1. Hg3BeSe4 (I-42m): r²SCAN+rVV10 D_calc 7.58 g cm⁻³, energy above the convex hull of competing phases 38 meV/atom, crystal binding energy relative to isolated atoms 2.49 eV/atom
2. AgBiPtS2 (Cmc21, orthorhombic), neutral vacancy on the S sublattice, S-rich: r²SCAN E_f 1.07 eV
3. ramsdellite TiO2 (Pnma), no spin: r²SCAN ΔEf -3.27 eV/atom; vs lab value: TiO2 (phase not stated): formation enthalpy = -944.7 kJ/mol, or -3.264 eV/atom (298 K)
4. ordered Mg0.2Zn0.8Te (P3m1, trigonal), As incorporated on the Te sublattice: the study of a defect (r²SCAN+rVV10, against HSE06's band edges, with one trapped carrier's self-interaction removed) defect formation enthalpy at mid-gap EF under the growth conditions most favourable to the defect 0.22 eV
5. SrIrTeO6 (P312, trigonal): r²SCAN ΔEf -1.60 eV/atom
6. La4Bi2Te (I-42d, tetragonal), (301) slab: r²SCAN surface energy σ 0.78 J m-2
7. DyAlO3 (Pnma, orthorhombic): r²SCAN+rVV10 ΔEf -3.74 eV/atom; vs lab value: formation enthalpy = -1794.6 kJ/mol (perovskite, 298 K)
8. Ti2GeO6 (Ibam, orthorhombic): HSE06 calculated band gap 5.75 eV
9. Nd5Ir2 (C2/c, monoclinic), (11-1) slab: r²SCAN surface energy σ 0.99 J m-2
10. VMn3P4 (Pm), no spin: r²SCAN calculated band gap 0.00 eV
11. Ru16Si15Sb (Fm-3m, cubic): r²SCAN ΔEf -0.56 eV/atom
12. LiCuSe2 (P21/c, monoclinic): r²SCAN+rVV10 ΔEf -0.49 eV/atom
13. wurtzite MgS (P63mc, hexagonal): HSE06+D3 net magnetic moment μ 0.00 Bohr magnetons per atom
14. Zr5Se (C2/m, monoclinic): r²SCAN D_calc 6.83 g cm⁻³, energy above the convex hull of competing phases 213 meV/atom, crystal binding energy relative to isolated atoms 5.48 eV/atom, DOS(EF) 0.87 per eV per atom
15. BaGa2SiS6 (P1, triclinic): r²SCAN+rVV10 net magnetic moment μ 0.00 Bohr magnetons per atom
16. ScCoAl (Cmcm, orthorhombic), (001) slab: r²SCAN surface energy σ 1.79 J m-2
17. Ag7CuMg16Ga8Te32 (I-42m, tetragonal): HSEsol atomic volume 31.2 Å3/atom
18. RhBe (Pm-3m, cubic): r²SCAN ΔEf -0.63 eV/atom
19. Na7Sr8CaMn8H48 (F222, orthorhombic): r²SCAN D_calc 2.86 g cm⁻³, energy above the convex hull of competing phases -1 meV/atom, crystal binding energy relative to isolated atoms 2.62 eV/atom
20. Cr3AlB4 (Pmmm, orthorhombic): r²SCAN (remark: the magnetic order is undecided) net magnetic moment μ 0.00 Bohr magnetons per atom
21. Y2Co3Si (R-3m, rhombohedral): r²SCAN (remark: the magnetic order is undecided) maximum magnetic moment on an individual atom 1.28 μB, saturation magnetization 0.34 T, unsigned degree of spin polarisation at EF 19 %, energy of the lowest non-ferromagnetic order relative to the ferromagnetic state 0.0 meV per magnetic atom
22. PdCrTe4 (P2/m): r²SCAN net magnetic moment μ 0.00 Bohr magnetons per atom
23. Ga2S3 (R-3m, rhombohedral), (01-18) slab: r²SCAN+rVV10 (remark: perhaps lowered by a distortion) surface energy σ 0.32 J m-2
24. La4AuSi5O18 (P1, triclinic): r²SCAN (remark: the magnetic order is undecided) maximum magnetic moment on an individual atom 0.70 μB, saturation magnetization 0.03 T, energy of the lowest non-ferromagnetic order relative to the ferromagnetic state 0.0 meV per magnetic atom